Simulation summary

## Mg2CdGeS4 (space group Cm, monoclinic), (001) biaxial strain, ε = +1%
vdW-DF-C09 results
cell volume per atom: 19.2 Å^3/atom

## C4H4N8 (space group P21/c, monoclinic), under 6 GPa
HSE06+D3(BJ) results
calculated minimum direct energy gap: 3.096 eV